## β-silicon nitride, Sn_Si center, spin state with total moment 1 μB for defect charge -1 and 0 μB for defect charge -2
DD-r²SCAN results
remark: one charge is never the lowest (negative U); it has rearranged away from the named sites; such values missed their lab check
relaxation energy in charge state -1, from the equilibrium geometry of charge state -2: 1.33 eV
relaxation energy in charge state -2, from the equilibrium geometry of charge state -1: 2.83 eV

## low quartz (silica), V_Si center, spin magnetic moments of 0 and 1 μB in charge states 0 and -1, respectively, metastable in charge state -1
HSE results
remark: a lower electronic state was found; one charge is never the lowest (negative U); from an extrapolated curve; such values missed their lab check
relaxation energy in charge state -1, from the equilibrium geometry of charge state 0: 4.43 eV

## silicon (Si), (S_Si + V_Si) complex, spin state with total moment 1 μB for defect charge +1 and 0 μB for defect charge 0
DD-r²SCAN results
remark: the spin is unsure; a lower electronic state was found; such values missed their lab check
relaxation energy in charge state +1, from the equilibrium geometry of charge state 0: 0.29 eV
Huang-Rhys parameter for charge state +1, from the relaxed geometry of charge state 0: 18
energy of the effective phonon mode at charge +1, 1D configuration coordinate for the +1/0 transition: 16 meV
relaxation energy in charge state 0, from the equilibrium geometry of charge state +1: 0.27 eV
Huang-Rhys parameter for charge state 0, from the relaxed geometry of charge state +1: 18
energy of the effective phonon mode at charge 0, 1D configuration coordinate for the +1/0 transition: 15 meV

## monoclinic HfO2 [P21/c], interstitial O, net spin 0 μB at charge 0 and 1 μB at charge -1
HSE results
remark: a lower electronic state was found; one charge is never the lowest (negative U); such values missed their lab check
relaxation energy in charge state 0, from the equilibrium geometry of charge state -1: 2.91 eV

## wurtzite GaN [P63mc], Ag on Ga's site, net spin 3 μB at charge +1 and 2 μB at charge 0
r²SCAN results
remark: such values missed their lab check
relaxation energy in charge state +1, from the equilibrium geometry of charge state 0: 0.31 eV
Huang-Rhys parameter for charge state +1, from the relaxed geometry of charge state 0: 7.9
energy of the effective phonon mode at charge +1, 1D configuration coordinate for the +1/0 transition: 27 meV
relaxation energy in charge state 0, from the equilibrium geometry of charge state +1: 0.33 eV
Huang-Rhys parameter for charge state 0, from the relaxed geometry of charge state +1: 8.0
energy of the effective phonon mode at charge 0, 1D configuration coordinate for the +1/0 transition: 29 meV

## 4H-SiC [P63mc], B on Si's site next to a vacancy of C, on the hexagonal site of C and the quasi-cubic site of Si, net spin 1 μB at charge 0 and 0 μB at charge -1
HISS results
remark: such values missed their lab check
relaxation energy in charge state 0, from the equilibrium geometry of charge state -1: 0.58 eV
Huang-Rhys parameter for charge state 0, from the relaxed geometry of charge state -1: 15
energy of the effective phonon mode at charge 0, 1D configuration coordinate for the 0/-1 transition: 35 meV
relaxation energy in charge state -1, from the equilibrium geometry of charge state 0: 0.42 eV
Huang-Rhys parameter for charge state -1, from the relaxed geometry of charge state 0: 10
energy of the effective phonon mode at charge -1, 1D configuration coordinate for the 0/-1 transition: 36 meV

## IGZO (InGaZnO4) [P2/m], Ga_i center, ordered cations, spin moment of 0 μB in the +3 charge state and 1 μB in the +2 charge state, with the +3 state in a metastable geometry
HSE results
remark: the same atoms are lower as another defect; one charge is never the lowest (negative U); such values missed their lab check
relaxation energy in charge state +3, from the equilibrium geometry of charge state +2: 1.03 eV
Huang-Rhys parameter for charge state +3, from the relaxed geometry of charge state +2: 26
energy of the effective phonon mode at charge +3, 1D configuration coordinate for the +3/+2 transition: 34 meV
energy of the effective phonon mode at charge +2, 1D configuration coordinate for the +3/+2 transition: 31 meV
full width at half maximum of the emission band at 0 K for hole capture at charge +2: 0.51 eV

## corundum (alumina), Rh_Al center, spin state with total moment 1 μB for defect charge -3 and 0 μB for defect charge -4
DD-r²SCAN results
remark: one charge is never the lowest (negative U); an unsure charge correction; such values missed their lab check
relaxation energy in charge state -3, from the equilibrium geometry of charge state -4: 1.88 eV
Huang-Rhys parameter for charge state -3, from the relaxed geometry of charge state -4: 62
energy of the effective phonon mode at charge -3, 1D configuration coordinate for the -3/-4 transition: 26 meV
relaxation energy in charge state -4, from the equilibrium geometry of charge state -3: 1.83 eV
Huang-Rhys parameter for charge state -4, from the relaxed geometry of charge state -3: 51
energy of the effective phonon mode at charge -4, 1D configuration coordinate for the -3/-4 transition: 30 meV

## β-gallium oxide, W_Ga center, Ga site type: 6 × O at mean 2.00 Å, spin polarization 2 μB at q = +1 and 3 μB at q = 0
r²SCAN results
remark: one charge would lose its carrier to a band; such values missed their lab check
relaxation energy in charge state +1, from the equilibrium geometry of charge state 0: 0.85 eV
Huang-Rhys parameter for charge state +1, from the relaxed geometry of charge state 0: 15
energy of the effective phonon mode at charge +1, 1D configuration coordinate for the +1/0 transition: 49 meV
energy of the effective phonon mode at charge 0, 1D configuration coordinate for the +1/0 transition: 40 meV

## zinc oxide (ZnO), (V_O + V_O) complex, spin state with total moment 0 μB for defect charge +2 and 1 μB for defect charge +1
HISS results
remark: one charge is never the lowest (negative U); such values missed their lab check
relaxation energy in charge state +2, from the equilibrium geometry of charge state +1: 1.22 eV
Huang-Rhys parameter for charge state +2, from the relaxed geometry of charge state +1: 70
energy of the effective phonon mode at charge +2, 1D configuration coordinate for the +2/+1 transition: 15 meV
energy of the effective phonon mode at charge +1, 1D configuration coordinate for the +2/+1 transition: 16 meV
full width at half maximum of the emission band at 0 K for hole capture at charge +1: 0.41 eV

## HZO (HfZrO4) [Pc], Ga_Hf center, spin magnetic moments of 2 and 1 μB in charge states +1 and 0, respectively, metastable in charge state +1
DD-r²SCAN results
remark: the same atoms are lower as another defect; from an extrapolated curve; such values missed their lab check
relaxation energy in charge state +1, from the equilibrium geometry of charge state 0: 1.12 eV
Huang-Rhys parameter for charge state +1, from the relaxed geometry of charge state 0: 35

## wurtzite AlN [P63mc], Ge on Al's site, net spin 0 μB at charge +1 and 1 μB at charge 0
r²SCAN results
remark: one charge is never the lowest (negative U); from an extrapolated curve; such values missed their lab check
relaxation energy in charge state 0, from the equilibrium geometry of charge state +1: 1.16 eV
Huang-Rhys parameter for charge state 0, from the relaxed geometry of charge state +1: 24